Calculated properties

crystal, space group, system, method, remark, result, expt.
chalcopyrite copper aluminum disulfide, I-42d, -1% strain applied along the [100] axis, revPBE+D3(BJ), -, hole effective mass (harmonic mean over directions) 0.738 m0, "unstrained CuAlS2 (I-42d): hole mass 1.1 m_e (single crystal, heavy holes, topmost valence band V1, from exciton translation mass 1.0-1.3, exciton reflectivity analysis)"
Ag2 Ge1 Pb1 Se4, Ama2, -, DFT (r2SCAN), -, hole effective mass (harmonic mean over directions) 0.681 m0, -
BiNbO4, Cmmm, -, WC, -, hole effective mass (harmonic mean over directions) 0.371 m0, -
NaLiSe, F-43m, -1.5% biaxial strain in the (001) plane, DFT (PBE), -, hole effective mass (harmonic mean over directions) 0.699 m0; E_strained − E_unstrained 2.006 meV atom⁻¹; mean in-plane stress σ_∥ (positive = tensile) -0.911 GPa, -
HfTi3O8, Immm, "+2.25% biaxial strain in the (001) plane, other dimensions held", GLLB-SC, -, hole effective mass (harmonic mean over directions) 2.252 m0, -
C2 Si1 Zr1, P3m1, -, DFT (PBE), -, hole effective mass (harmonic mean over directions) 0.635 m0, -
cubic cesium lead chloride, -, -, r2SCAN+D3(BJ), -, hole effective mass (harmonic mean over directions) 0.200 m0; polycrystalline shear modulus in the Voigt-Reuss-Hill approximation 10.95 GPa; modulus of elasticity (Hill average) 28.85 GPa; elastic stiffness constant C11 62.03 GPa; elastic stiffness constant C12 8.41 GPa, "shear modulus 5.67 GPa (cubic perovskite, 323 K, Hill average of single-crystal constants, pulse ultrasonic elastic constants)"
smithsonite (zinc carbonate), R-3c, -, DFT (PBE), -, hole effective mass (harmonic mean over directions) 1.750 m0, -
Al1 B1 Ga1 N3, Cmcm, -, rev-vdW-DF2, -, hole effective mass (harmonic mean over directions) 0.941 m0, -
Br3 Cl3 Cs2 Ge1 Sn1, Pmmm, under biaxial strain of +3% in the (001) plane, DFT (PBEsol), doubtful: the gap is so narrow that the bands may be inverted, hole effective mass (harmonic mean over directions) 0.053 m0, -
Ge4 S2 Se1 Te1, Pm, -, rev-vdW-DF2, -, hole effective mass (harmonic mean over directions) 0.672 m0, -
NaAgGeS3, P21, -, r2SCAN+D3(BJ), -, hole effective mass (harmonic mean over directions) 1.261 m0, -